Computed values

amorphous Ga-Zn mixed oxide with a molar Ga-to-Zn ratio of 1:2, Zn atom (bonded to 3 O; to 4 O without the defect; 1.79 Å from the defect) at an O vacancy holding one H (charge -1; as H on metal; the missing O was bonded to 4 Zn; nearest metals Zn at 1.8 Å, Zn at 1.8 Å, Zn at 2.0 Å, Zn at 2.2 Å and Ga at 3.1 Å) by r²SCAN (remark: such values missed their lab check; a learned potential made the glass; it may ionize in a larger cell; metals trap two of the electrons, and in HSE06 such forms are almost never as stable as charge +1) → C_Q (e²qQ/h) of ⁶⁷Zn -21.9 MHz, asymmetry ηQ of the quadrupole coupling tensor 0.30
MoI2* → MoI* + I* on the Si-terminated Mo5Si3(110) surface by RPBE//rev-vdW-DF2 (remark: the barrier may be too low, as DFT didn't follow the whole path) → Ea from the adsorbed reactant 1.24 eV
In3AlAs4 (P-43m), Ag replacing In, ordered alloy by HSE06 (remark: spin-orbit coupling matters here, and is left out; may be too deep; less sure for a partly filled d or f shell; a charge may not be stable) → (-/2-) thermodynamic transition level above the valence band edge 0.76 eV, (-/2-) thermodynamic transition level below the conduction band edge 0.28 eV
amorphous mixed oxide of indium, gallium and zinc in the atomic proportions 3:1:1, O atom (neighbours Zn at 2.12 Å (which has 4 O), In at 2.12 Å (4 O), In at 2.14 Å (4 O), In at 2.18 Å (6 O); 1.92 Å from the defect) at an O vacancy holding one H (charge +1; as H on metal; the missing O was bonded to 3 In and 1 Zn; nearest metals In at 2.1 Å, In at 2.2 Å, Zn at 2.2 Å, In at 2.4 Å and Ga at 2.9 Å) by HSE06 ΔSCF on r2SCAN geometries (remark: not checked against measurements; a learned potential made the glass; without the cell's charged background, about 0.2 eV higher per unit of positive charge) → O 1s binding energy relative to the average for oxygen in the defect-free film -0.04 eV
amorphous In-Ga mixed oxide with a molar In-to-Ga ratio of 1:2, O atom (of those within 4 Å) whose 1s level changes most at interstitial H (charge -1) by HSE06 ΔSCF on r2SCAN geometries (remark: not checked against measurements; a learned potential made the glass; some sites include a lasting rearrangement of the glass; most sites probably have a lower form) → site-to-site variation (1σ) in the O 1s core-level shift across 32 sites 0.53 eV
(111)-oriented β-PbF2 surface, reaction Pb* + 2 F* + 2 SiCl4(g) → Pb vacancy + PbCl2(g) + 2 SiFCl3(g) at a top Pb atom (originally bonded to 7 F), periodic surface cell, 1.35 nm² in area by HSE06-D3(BJ)//r2SCAN+rVV10 (remark: r2SCAN+rVV10 missed its lab check on which materials etch; may include a rearrangement of the surface; the vacancy's form may be peculiar to r2SCAN+rVV10) → net reaction energy per atom removed 1.32 eV
initially bare rutile SnO2(110), after replacing 4.7 O per nm² by S, periodic surface cell, 1.29 nm² in area by RPBE//r2SCAN+rVV10 (remark: sensitive to the slab's thickness) → shift of the vacuum level from the unmodified surface, relative to the potential deep in the slab -0.39 eV
a 4-atom Zn cluster on Mo(110), lowest form found, unreacted with the surface by r2SCAN+rVV10 (remark: this method missed its lab check) → −E_form per atom of the adsorbed cluster, relative to isolated adatoms (positive = stable) 0.20 eV, adatom detachment energy (one atom, final state an isolated adatom) 0.30 eV, E_form per atom (vs. bulk metal) -0.43 eV, average energy per atom needed to remove all atoms of the cluster from the surface to vacuum as free atoms 2.11 eV, ΔE of fission into supported clusters of size 2 and 2 0.37 eV
gaseous WOF4(AsH3), name: (arsine)tetrafluorooxotungsten by CCSD(T)//ωB97X-D3(BJ) (remark: not checked against measurements) → IE_v 11.26 eV, adiabatic IP 9.70 eV, electron affinity (vertical) 1.46 eV, electron affinity E(optimized neutral) − E(optimized anion) 2.14 eV, vertical detachment energy (VDE) of the anion 2.69 eV
antipolar o-ZrO2 (Pbca) with 6.25% In cation substitution compensated by 1.56% vacancies on the O sublattice, on a (001) polar-phase template at 0% epitaxial strain, in its own energetically favored orientation, one Zr30In2O63 quasirandom configuration by r2SCAN+rVV10 → effective coordination number of In 6.3, mean bond length around In 2.183 Å, effective coordination number of Zr 6.8, mean bond length around Zr 2.146 Å, effective coordination number of O 3.4, mean bond length around O 2.146 Å
wurtzite GaN (P63mc), Sc on Ga's site next to a vacancy of Ga, charge -1, spin 1, about Cs symmetry, nucleus: Ga with 4 N at 1.92 to 1.94 Å, 1.93 Å from the atom with the most spin, mean of 2 alike by HSE06 (remark: the isotropic part lacks core polarization) → ⁶⁹Ga A-tensor eigenvalue of least magnitude -45.0 MHz, ⁶⁹Ga A-tensor eigenvalue of intermediate magnitude -49.4 MHz, principal value of A(⁶⁹Ga) with the greatest magnitude -50.9 MHz
In on Si's site near the interface of amorphous SiO2 on amorphous InGaZnO4, 0.9 Å into the amorphous SiO2 from interface 2, at a site bonded to 4 O by TASK (remark: one site in one model; one charge is only metastable; includes a wider rearrangement of the stack; involves a charge at which the stack's own anions bond to each other; not converged with the cell's size; the same calculation in HSE06 missed its lab check) → E(+1/0) − EV, with EV of amorphous InGaZnO4 -1.28 eV